We ran HSE06 ΔSCF on r²SCAN+rVV10 geometries on a surface Zn atom (bonded to 4 O; 1.3 Å below the adsorbate-free surface's top heavy atom; one of 2 alike) beside intact adsorbed CO2 on hydroxylated (0001) slab of wurtzite ZnO (bridging OH: 5.6 nm⁻²) (at a coverage of 0.92/nm²) (remark: the slab has an unscreened polarization field; the slab's own field lowers the top's lines by roughly 0.2 eV against the substrate's; its calibration, in a metal, may not carry over; a bond of the surface opens) and found that its core-level Zn 2p3/2 binding energy (from the vacuum level of the adsorbate-free surface, calibrated to one measured line) is 1024.57 eV.

When the gas-phase protolysis MoO2(acac)2 + (CH3)3CNH2 → MoO2((CH3)3CNH)(acac) + Hacac (Hacac: acetylacetone (enol), acac: acetylacetonate) is calculated with PBE0-D3(BJ)//ωB97X-D3(BJ) (remark: the same calculation in ωB97M-V missed its lab check on transition metals' reaction enthalpies), the reaction enthalpy at 298 K is 48.3 kJ/mol.

We ran RPBE on interstitial He atom at a prismatic edge dislocation with b = 1/3⟨11-20⟩ in cobalt metal (Co) [P6₃/mmc] (slip vector 1/3⟨11-20⟩, slip plane (1-100), dislocation line parallel to [0001], linear defect density 1 per 8.2 Å) and found that its distance from He to its nearest atom (in the bulk) is 1.72 Å and its Hirshfeld moment of He (in the bulk) is 0.01 μB.

When an O atom (bonded to 1 Ga and 3 Zn; 2.91 Å from the defect) at an O vacancy holding one H (charge -1; as H on metal; the missing O was bonded to 2 Ga and 2 Zn; nearest metals Ga at 1.6 Å, Zn at 1.7 Å, Zn at 2.0 Å, Ga at 2.5 Å and Zn at 3.4 Å) in amorphous InGaZnO4 (cooled at 3 K/ps) is calculated with LAK on r²SCAN geometries (remark: such values missed their lab check; a learned potential made the glass; it may ionize in a larger cell; metals trap two of the electrons, and in HSE06 such forms are almost never as stable as charge +1), the quadrupole coupling C_Q of ¹⁷O is -3.42 MHz.

When NiCp(NO) adsorbed on Ni/Si-terminated NiSi(111) precovered with 5.2 CH3 per nm² (1.16 nm² cell) is calculated with RPBE//rev-vdW-DF2 (remark: the same calculation in rev-vdW-DF2 missed its lab check on clean surfaces; the layer rearranges into a higher form than its reference, and a lower one may exist; an adsorbed state may be short-lived), the adsorption energy (negative if bound) is 1.47 eV and the change in adsorption energy from the clean surface (positive if weaker) is 2.79 eV.

When the reaction Ru(Me-amd)2(CO)2* → Ru(Me-amd)(CO)2* + Me-amd* on Ru(10-15) precovered with 5.9 NH per nm² (1.69 nm² cell, Me-amd: N,N'-dimethylacetamidinate) is calculated with rev-vdW-DF2 (remark: this method missed its lab check on clean surfaces' barriers; the layer rearranges into a higher form than its reference, and a lower one may exist; the search may have missed a lower arrangement of the layer), the activation barrier from the adsorbed reactant is 0.31 eV, the energy of the transition state relative to the gas-phase reactant is -2.58 eV and the energy of the transition state less that on the clean surface, both relative to the gas is 2.95 eV.

When the band of the Hf-O stretch of O bonded to Hf and Mo (mixed with the skeletal bend at Mo bonded to Cl, N and four O; the lower in wavenumber of 2 such; one mode per cell) at the reacting site after the step N-H* + MoO2Cl2 → N-MoO2Cl* + HCl on monoclinic HfO₂(001) surface after amination, with 3.8 bridging NH₂ per nm² and 3.8 bridging OH per nm² (1.1 nm² surface cell) is calculated with r²SCAN+rVV10 (remark: the product may have lower forms; less sure, as it couples to atoms that were held), the share of the named motion in the band is 39 %.

When Al impurity in elemental silver (Ag) [Fm-3m] is calculated with optB86b-vdW on r²SCAN geometries (remark: the same calculation in r2SCAN missed its lab check on differences between solutes), the equilibrium activation energy of diffusion by vacancies, from its most stable site is 1.45 eV.

When the C_Si-C_Si complex in 4H-carborundum (polytype 4H, defect charge +2, Si position with 4-fold C coordination at 1.88-1.89 Å) is calculated with r2SCAN, the Bader charge of C (one atom 2.9 Å from the defect's centre) is -1.79 e, the Bader charge of C (one atom 3.4 Å from the defect's centre) is -1.86 e, the Bader charge of Si (one atom 3.8 Å from the defect's centre) is 2.70 e, the Bader charge of Si (one atom 3.9 Å from the defect's centre) is 2.69 e, the Bader charge of Si (mean over 2 atoms 4.1 Å from the defect's centre) is 2.71 e and the Bader charge of Si (one atom 4.4 Å from the defect's centre) is 2.70 e.

We ran RPBE//rev-vdW-DF2 on SiH₃N(CH₃)₂* dissociating to SiH₂N(CH₃)₂* + H* on Co/Si-terminated CoSi(100) at 0.6 iPr-dad/nm² (1.56 nm² cell, iPr-dad: 1,4-diisopropyl-1,4-diazabutadiene) (remark: it may split as it lands; the top lies below the separated reactants or products) and found that its activation barrier from the adsorbed reactant is -0.20 eV.

When Ge_As at the As core of the 30° Shockley partial dislocation in boron monoarsenide (BAs) [F-43m] (Burgers vector 1/6⟨112⟩, line along ⟨110⟩, glide plane (111), core structure: glide set, with its core atoms paired along the line, one defect per 13.5 Å of line) is calculated with HSE06 on r²SCAN geometries (remark: the same calculation in r2SCAN missed its lab check in Si; includes the potential of a charged line, which depends on the cell), the binding energy to the dislocation (positive if they attract, Fermi level 0.12 eV above the valence band) is 0.81 eV and the binding energy to the dislocation (positive if they attract, Fermi level 1.16 eV above the valence band) is 0.81 eV.

We ran r²SCAN+rVV10 on the reaction H2S(g) → S(surface) + H2(g) on S adsorbed on clean Nb(110), coverage 6.5 nm⁻² (0.92 nm² supercell) (remark: this method missed its lab check) and found that its mean reaction energy (from zero up to this coverage) is -3.30 eV.